Simulation summary

compound & space group & system & method & remark & result & measured \\
\hline
Cl4NaTc & P-1 & - & r2SCAN+rVV10 & - & vertical distance between the top and bottom atoms of a layer 3.17 angstrom; stacking period per layer in the parent crystal 5.92 angstrom; nearest atom-pair distance across the interlayer gap 3.53 angstrom & - \\
B2 GaRh & Pm-3m & (110) surface plane, GaRh-terminated, with GaRh beneath & DFT-r2SCAN & - & surface energy γ 1.29 J m-2 & - \\
La2GaN3 & C2/c & La on Ga's site & DFT-HSE06 & - & ε(1+/0) − E_v 0.58 eV; E_c − ε(1+/0) 2.05 eV; ε(0/2-) − E_v 2.60 eV; E_c − ε(0/2-) 0.02 eV & - \\
La4NiSn8 & Pmm2 & (010) surface, ending in La2Sn4 over La2NiSn4 & DFT-r2SCAN & - & workfunction 3.65 eV & - \\
B3O6Y & Ibam & substitutional Be on the B site (BeB), Wyckoff position 4b at (0.5, 0, 0.25) & r2SCAN with HSE06 band edges & further charges may be stable & ε(0/1-) − E_v 1.47 eV; E_c − ε(0/1-) 5.46 eV & - \\
Ba2Sb & I4/mmm & (001) surface plane, Ba-terminated, with Sb beneath & r2SCAN+rVV10 & - & mean tensile surface stress (τ_11 + τ_22)/2 0.7 N/m & - \\
Se4V5 & C2/m & neutral vanadium-site vacancy (v_{V}), Wyckoff position 4i (0.41, 0, 0.07), V-rich limit & DFT-r2SCAN & - & energy of formation with atoms fixed at their unrelaxed positions 0.69 eV; variation of the total magnetic moment 2.7 Bohr magnetons & - \\
Co3Fe2Ge & P-3m1 & (0001) surface plane, Co-terminated, with Fe beneath & DFT-r2SCAN & - & workfunction 4.08 eV & - \\
Ca4GaNbO8 & P21/c & (10-1) surface, ending in Ca over O, from the bulk band edges & DFT-r2SCAN & - & electron affinity (EA) 1.21 eV & - \\
Na2O9P2U & Pna21 & interstitial O (O_{i}) & r2SCAN with HSE06 band edges & - & zero-phonon line for hole capture in charge state -2 2.85 eV; relaxation energy E_rel (hole capture, initial charge -2) 0.89 eV; average phonon energy for hole capture in charge state -2 76 meV; HR factor S, lower limit (h⁺ capture, charge state -2) 11.7; classical barrier ΔE_b for non-radiative hole capture in the -2 charge state 1.09 eV; luminescence peak if a centre of charge -2 captures a hole radiatively 1.96 eV & - \\
LaB2C2 & P4/mbm & dilute Cu solute & DFT-r2SCAN & it replaces B & dissolution energy at saturation 2.46 eV; solute-induced volume change 13.2 Å³ per solute atom & - \\
CdSSe4Zn4 & Imm2 & (010) surface plane, Se-terminated, with Zn and Zn beneath, from the bulk band edges & DFT-HSE06 & - & electron affinity (EA) 4.10 eV & - \\
ordered ZnTe0.8S0.2 & Imm2 & (100) surface plane, Zn5Te4S-terminated, with Zn5Te4S beneath & r2SCAN+rVV10 & - & displacement of surface sulfur atoms away from the middle of the slab -0.23 angstrom & - \\
Ca4GeSe5 & I4 & (100) surface, ending in half a plane of GeSe over CaSe & r2SCAN+rVV10 & - & displacement of surface germanium atoms away from the middle of the slab -0.23 angstrom; displacement of surface selenium atoms away from the middle of the slab 0.01 angstrom & - \\
β-N4Si3 & - & vacancy–P complex (VSi–PSi) & PBE0 & P_Si–v_Si can rearrange into a lower defect; v_Si(-4) may not be converged; v_Si can rearrange into a lower defect & pair binding energy (energy cost of separating the pair) for P_{Si}• + V_{Si}′′′′ -> (P_{Si}-V_{Si})′′′ 2.90 eV & - \\
α-quartz SiO2 & P3221 & Hf on Si's site next to Zr on Si's site & DFT-HSE06 & shallow levels aren't counted & maximum stable defect charge q 1 e; minimum stable defect charge q -1 e & - \\
La3AlO6 & Cmc21 & interstitial H & DFT-HSE06 & - & ε(1+/1-) − E_v 3.74 eV; E_c − ε(1+/1-) 2.06 eV & - \\
BFeNb & P-62m & (0001) surface plane, Fe3B2-terminated, with Nb3B beneath and, on the other side, Nb3B-terminated, with Fe3B2 beneath & DFT-r2SCAN & - & surface energy averaged over both terminations 3.33 J m-2; mean direction-averaged surface stress (tensile positive) 2.1 N/m & - \\
ordered Hf0.5Ti0.5O2 & P-1 & (001) surface plane, O-terminated, with O and Hf beneath, from the bulk band edges & DFT-r2SCAN & - & electron affinity (EA) 4.37 eV & - \\
PbSnTe2 & P4/mmm & (110) surface, ending in PbSnTe2 over PbSnTe2 & r2SCAN+rVV10 & - & calculated surface bandgap E_g 0.13 eV & - \\
MgNa6S4 & P63mc & interstitial Mg (Mg_{i}) & r2SCAN with HSE06 band edges & further charges may be stable & zero-phonon line for hole capture in charge state 0 3.22 eV; relaxation energy E_rel (hole capture, initial charge 0) 1.07 eV; average phonon energy for hole capture in charge state 0 27 meV; HR factor S, lower limit (h⁺ capture, charge state 0) 39.6; classical barrier ΔE_b for non-radiative hole capture in the 0 charge state 1.09 eV; luminescence peak if a centre of charge 0 captures a hole radiatively 2.16 eV & - \\
F6 Ho1 Na1 Rb2 & No. 87 & Ho antisite on the Na site & r2SCAN with HSE06 band edges & further charges may be stable & zero-phonon line for hole capture in charge state +1 7.55 eV; relaxation energy E_rel (hole capture, initial charge +1) 2.06 eV; average phonon energy for hole capture in charge state +1 29 meV; HR factor S, lower limit (h⁺ capture, charge state +1) 71.2; classical barrier ΔE_b for non-radiative hole capture in the +1 charge state 3.67 eV; luminescence peak if a centre of charge +1 captures a hole radiatively 5.49 eV & - \\
4H-Ge & P63/mmc & substitutional Al (AlGe), on the 4e position, fractional coordinates 0, 0, 0.09 & r2SCAN with HSE06 band edges & - & ε(0/1-) − E_v 0.02 eV; E_c − ε(0/1-) 0.55 eV & Ge (Fd-3m): defect level above the valence band = 0.011 eV (for Al, acceptor); Ge (diamond, Fd-3m): defect level above the valence band = 0.0102 eV (for Al, acceptor) \\
wadeite (K2O9Si3Zr) & - & substitutional P on the Si site (PSi) & r2SCAN with HSE06 band edges & further charges may be stable & emission linewidth at 300 K for hole capture by the 0 charge state 0.80 eV & - \\
clinosafflorite (As2Co) & - & (001) surface plane, As-terminated, with As and Co beneath, from the bulk band edges & DFT-r2SCAN & - & electron affinity (EA) 4.79 eV & - \\
RhSF & P3m1 & interstitial F & DFT-HSE06 & - & ε(1+/1-) − E_v 1.31 eV; E_c − ε(1+/1-) 0.73 eV & - \\
P2S6Sr2 & P21/c & S-site vacancy (VS), 4e site, x = 0.36, y = 0.5, z = 0.26, in the growth limit that most favours the defect & r2SCAN with HSE06 band edges & further charges may be stable & E_f(q = +2, E_F = E_VBM) -0.50 eV; E_f(q = +1, E_F = E_VBM) -0.17 eV; E_f(q = 0, E_F = E_VBM) 0.63 eV & - \\
O2Sb2Se3Sr2 & C2/m & substitutional Li on the Sr site (LiSr), growth conditions most conducive to defect formation & r2SCAN with HSE06 band edges & By its imaginary polar vibration the perfect crystal would distort at 0 K, and these numbers are for the undistorted form & defect formation energy E^f for a mid-gap Fermi level -0.16 eV & - \\
4H-CSi & - & Be–B complex (BeSi–BC) & DFT-HSE06 & B_C–Be_Si(+2) can rearrange into a lower defect; B_C–Be_Si(+2) has rearranged away from the named sites; B_C–Be_Si can rearrange into a lower defect & pair binding energy (energy cost of separating the pair) for B_{C}• + Be_{Si}× + h⁺ -> (B_{C}-Be_{Si})•• 3.08 eV & - \\
CdCl4Na2 & Pbam & (010) surface plane, Na-terminated, with Cl beneath, from the bulk band edges & DFT-HSE06 & - & electron affinity (EA) 3.00 eV & - \\
ordered GaAs0.75P0.25 & P-43m & - & r2SCAN with HSE06 band edges & - & p-type limit of E_F − E_V -0.80 eV; depth of the n-type pinning level below E_C -0.16 eV & - \\
Li5O5Ta & C2/m & Ta on the Li site (TaLi), site multiplicity 4, Wyckoff letter i, coordinates 0.29, 0, 0.15 & DFT-HSE06 & further charges may be stable & ε(0/1-) − E_v 4.87 eV; E_c − ε(0/1-) 0.49 eV & - \\